First-principles data

[ωB97M-V//r2SCAN+rVV10] (01-12)-oriented InF3 surface, reaction In(CF3COO)* + F* + CF3COOH(g) → In(CF3COO)2* + HF(g) at a top In atom (originally bonded to 6 F), 1.17 nm² cell (remark: not checked against measurements; a state may be metastable): reaction energy of the ligand's uptake = -0.08 eV